Compound  Space group  System  Theory  Remark  Result
wurtzite ZnO  P6₃mc  interstitial N atom, total spin moment of 2 μB in the +1 charge state and 1 μB in the 0 charge state  hybrid DFT (HSE06)  -  configuration-coordinate difference ΔQ between the q = +1 and q = 0 equilibrium geometries 2.59 amu^½ Å; maximum atomic displacement between charge states +1 and 0 0.15 angstrom
monoclinic HfO₂  -  interstitial Ta atom, total spin moment of 0 μB in the +1 charge state and 1 μB in the 0 charge state  hybrid DFT (HSE06)  -  configuration-coordinate difference ΔQ between the q = +1 and q = 0 equilibrium geometries 5.90 amu^½ Å; maximum atomic displacement between charge states +1 and 0 0.46 angstrom
beta-Si₃N₄  P6₃/m  Os at the Si position, total spin moment of 1 μB in the -3 charge state and 2 μB in the -4 charge state  DFT (r2SCAN)  one charge is never the lowest (negative U); the spin is unsure; an unsure charge correction  configuration-coordinate difference ΔQ between the q = -3 and q = -4 equilibrium geometries 1.91 amu^½ Å; maximum atomic displacement between charge states -3 and -4 0.25 angstrom
zinc-blende SiGe  -  interstitial vanadium atom, chemically ordered alloy, total spin moment of 4 μ_B in the +1 charge state and 3 μ_B in the 0 charge state, with the 0 state in a metastable geometry  hybrid DFT (HSE06)  a lower electronic state was found; one charge would lose its carrier to a band  configuration-coordinate difference ΔQ between the q = +1 and q = 0 equilibrium geometries 0.79 amu^½ Å; maximum atomic displacement between charge states +1 and 0 0.04 angstrom
interstitial H atom in the vicinity of the a-HfO₂/a-InGaZnO₄ interface  -  3.3 Å deep in the amorphous HfO₂ measured from interface #2, number of bonds: 1 to O for charge +1 e, 1 to Hf and 1 to In for charge -1 e  hybrid DFT (HSE06)  one site in one model; one charge is only metastable; its depth differs with its charge; this method missed its lab check; includes rebonding  configuration-coordinate difference ΔQ between the +1 and -1 charge states 9.9 amu^½ Å
interstitial H near the interface of Si4O5N2 on Si(001)  -  0.9 Å into the Si from interface 1, bonded to 1 N at charge +1, bonded to 1 Si at charge -1  hybrid DFT (HSE06)  one site in one model; its depth differs with its charge; this method missed its lab check; includes rebonding  configuration-coordinate difference ΔQ between the +1 and -1 charge states 6.0 amu^½ Å
α-Al2O3  R-3c  interstitial C, net spin 1 μB at charge +3 and 0 μB at charge +2  DD-r2SCAN  the same atoms are lower as another defect  configuration-coordinate difference ΔQ between the q = +3 and q = +2 equilibrium geometries 3.37 amu^½ Å; maximum atomic displacement between charge states +3 and +2 0.42 angstrom
monoclinic ZrO₂  -  Te at the O position, 3-fold Zr-coordinated O site, mean distance 2.09 Å, total magnetic moment 1 μB for q = +1 and 0 μB for q = 0  hybrid DFT (HSE06)  it has rearranged away from the named sites; one charge is never the lowest (negative U)  configuration-coordinate difference ΔQ between the q = +1 and q = 0 equilibrium geometries 3.49 amu^½ Å; maximum atomic displacement between charge states +1 and 0 0.22 angstrom
4H-SiC  P6₃mc  vacancy–Cl complex (v_C–Cl_C), at two h-type C lattice sites, spin moment 0 μB in the +1 charge state and 1 μB in the 0 charge state  HISS  -  configuration-coordinate difference ΔQ between the q = +1 and q = 0 equilibrium geometries 1.53 amu^½ Å; maximum atomic displacement between charge states +1 and 0 0.27 angstrom
Si-I  -  H–Pd complex (Hᵢ–Pd_Si), total spin moment of 1 μB in the 0 charge state and 0 μB in the -1 charge state  HISS  the spin is unsure  configuration-coordinate difference ΔQ between the q = 0 and q = -1 equilibrium geometries 3.35 amu^½ Å; maximum atomic displacement between charge states 0 and -1 0.94 angstrom
two-Al-backed O dangling-bond trap near the amorphous Al₂O₃/single-layer MoS₂ interface  -  a-Al₂O₃ side of interface 1, d = 1.2 Å  HSE06+D3(BJ)  one site in one model; the defect moves or rebonds away from this site; includes a wider rearrangement of the stack; not converged with the cell's size; its depth differs with its charge; this method missed its lab check; includes rebonding  configuration-coordinate difference ΔQ between the +1 and -1 charge states 79.9 amu^½ Å
diamond-cubic Ge  Fd-3m  Ag on Ge's site, net spin 1 μB at charge 0 and 2 μB at charge -1  hybrid DFT (HSE06)  the spin is unsure  configuration-coordinate difference ΔQ between the q = 0 and q = -1 equilibrium geometries 2.17 amu^½ Å; maximum atomic displacement between charge states 0 and -1 0.08 angstrom
quartz (SiO₂)  P3₂21  Br at the O position, total spin moment of 0 μB in the +1 charge state and 1 μB in the 0 charge state  hybrid DFT (HSE06)  -  configuration-coordinate difference ΔQ between the q = +1 and q = 0 equilibrium geometries 5.32 amu^½ Å; maximum atomic displacement between charge states +1 and 0 0.89 angstrom
oxygen vacancy (V_O) close to the interface between amorphous Al₂O₃ and amorphous InGaZn₄O₇  -  z = 2.1 Å into a-Al₂O₃ (z = 0 at interface 2), bonding neighbors: 3 Al  hybrid DFT (HSE06)  one site in one model; one charge is only metastable; a nearby site is lower; a lower state of another sort isn't counted; not converged with the cell's size; a lower structure may be missing; this method missed its lab check; includes rebonding  configuration-coordinate difference ΔQ between the +2 and 0 charge states 15.7 amu^½ Å
zinc-blende InP  F-43m  O at the P position, total spin moment of 0 μB in the +1 charge state and 1 μB in the 0 charge state  DD-r2SCAN  -  configuration-coordinate difference ΔQ between the q = +1 and q = 0 equilibrium geometries 1.35 amu^½ Å; maximum atomic displacement between charge states +1 and 0 0.05 angstrom
InGaZnO4  P2/m  Si on Ga's site next to a vacancy of O, with its cations ordered, on the O site with 2 Ga + 2 Zn neighbours at a mean 1.99 Å, net spin 1 μB at charge +2 and 0 μB at charge +1, in a metastable form at charge +2  DD-r2SCAN  one charge is never the lowest (negative U); the pair isn't bound at some charges  configuration-coordinate difference ΔQ between the q = +2 and q = +1 equilibrium geometries 5.13 amu^½ Å; maximum atomic displacement between charge states +2 and +1 0.32 angstrom
near-interface Si vacancy at SiO₂ on Si(001) (model 3)  -  3.3 Å on the Si side of interface 2, site bonded to 4 Si atoms  hybrid DFT (HSE06)  one site in one model; the defect moves or rebonds away from this site; a nearby site is lower; a lower state of another sort isn't counted; this method missed its lab check; includes rebonding  configuration-coordinate difference ΔQ between the +1 and -2 charge states 7.7 amu^½ Å
monoclinic Ga₂O₃  -  H–vacancy complex (Hᵢ–v_O), 3-fold Ga-coordinated O site, mean distance 1.91 Å, total magnetic moment 0 μB for q = +3 and 1 μB for q = +2, metastable configuration for q = +3  DFT (r2SCAN)  it has rearranged away from the named sites; one charge is never the lowest (negative U); the pair isn't bound at some charges  configuration-coordinate difference ΔQ between the q = +3 and q = +2 equilibrium geometries 6.97 amu^½ Å; maximum atomic displacement between charge states +3 and +2 0.74 angstrom
interstitial H atom in the vicinity of the a-SiO₂/a-InGaZnO₄ interface  -  0.3 Å deep in the amorphous SiO₂ measured from interface #2, number of bonds: 1 to O for charge +1 e, 1 to In and 1 to Zn for charge -1 e  hybrid DFT (HSE06)  one site in one model; one charge is only metastable; its depth differs with its charge; this method missed its lab check; includes rebonding  configuration-coordinate difference ΔQ between the +1 and -1 charge states 12.7 amu^½ Å
wurtzite GaN  P6₃mc  Pd at the Ga position, total spin moment of 2 μB in the -1 charge state and 1 μB in the -2 charge state  DFT (r2SCAN)  one charge would lose its carrier to a band  configuration-coordinate difference ΔQ between the q = -1 and q = -2 equilibrium geometries 4.46 amu^½ Å; maximum atomic displacement between charge states -1 and -2 0.39 angstrom
V_O near the interface of m-HfO₂ (001) over amorphous SiO₂  -  z = 6.2 Å into a-SiO₂ (z = 0 at interface 1), bonding neighbors: 2 Si  hybrid DFT (HSE06)  one site in one model; one charge is only metastable; includes a wider rearrangement of the stack; not converged with the cell's size; this method missed its lab check; includes rebonding  configuration-coordinate difference ΔQ between the +2 and +1 charge states 17.9 amu^½ Å
interstitial H near the interface of amorphous HfO2 on amorphous InGa3Zn2O8  -  4.9 Å into the amorphous InGa3Zn2O8 from interface 1, bonded to 1 O at charge +1, bonded to 1 Ga + 1 Zn at charge -1  hybrid DFT (HSE06)  one site in one model; one charge is only metastable; the glass itself may hold the carrier; its depth differs with its charge; this method missed its lab check; includes rebonding  configuration-coordinate difference ΔQ between the +1 and -1 charge states 16.1 amu^½ Å
bixbyite In₂O₃  Ia-3  vacancy–vacancy complex (v_O–v_O), M_tot = 1 μ_B at q = +3, M_tot = 0 μ_B at q = +2, metastable state at q = +3  DD-r2SCAN  one charge is never the lowest (negative U); the pair isn't bound at some charges  configuration-coordinate difference ΔQ between the q = +3 and q = +2 equilibrium geometries 3.09 amu^½ Å; maximum atomic displacement between charge states +3 and +2 0.24 angstrom
oxygen vacancy (V_O) close to the interface between amorphous Al₂O₃ and amorphous InGa₃Zn₂O₈  -  z = 4.0 Å into a-Al₂O₃ (z = 0 at interface 2), bonding neighbors: 3 Al  hybrid DFT (HSE06)  one site in one model; one charge is only metastable; the defect moves or rebonds away from this site; a lower structure may be missing; this method missed its lab check; includes rebonding  configuration-coordinate difference ΔQ between the +2 and 0 charge states 18.4 amu^½ Å
zinc-blende GaAs  F-43m  Pt at the Ga position, total spin moment of 2 μB in the +1 charge state and 3 μB in the 0 charge state  HISS  the spin is unsure  configuration-coordinate difference ΔQ between the q = +1 and q = 0 equilibrium geometries 2.02 amu^½ Å; maximum atomic displacement between charge states +1 and 0 0.08 angstrom
an O vacancy near the interface of amorphous Al2O3 on amorphous In3GaZn2O8  -  0.1 Å into the amorphous In3GaZn2O8 from interface 1, at a site bonded to 1 Al + 1 Ga + 1 In  hybrid DFT (HSE06)  one site in one model; one charge is only metastable; the glass itself may hold the carrier; a lower structure may be missing; this method missed its lab check; includes rebonding  configuration-coordinate difference ΔQ between the +2 and 0 charge states 19.4 amu^½ Å
H interstitial near the o-Hf₀.₅Zr₀.₅O₂(100)/a-Al₂O₃ interface  -  within amorphous Al₂O₃, 2.5 Å off interface 2, attached to 1 O in charge state q = +1, to 2 Al in charge state q = -1  hybrid DFT (HSE06)  one site in one model; this method missed its lab check; includes rebonding  configuration-coordinate difference ΔQ between the +1 and -1 charge states 10.3 amu^½ Å
interstitial O near the interface of HfO2/SiO2 on Si(001)  -  0.6 Å into the Si from interface 1, the upper (001) face of Si against SiO2, bonded to 2 Si at charge 0, bonded to 2 Si at charge -2  hybrid DFT (HSE06)  one site in one model; one charge is only metastable; not converged with the cell's size; this method missed its lab check; includes rebonding  configuration-coordinate difference ΔQ between the 0 and -2 charge states 11.7 amu^½ Å
wurtzite AlN  P63mc  vacancy of N, net spin 0 μB at charge -1 and 1 μB at charge -2  DFT (r2SCAN)  the spin is unsure  configuration-coordinate difference ΔQ between the q = -1 and q = -2 equilibrium geometries 2.87 amu^½ Å; maximum atomic displacement between charge states -1 and -2 0.24 angstrom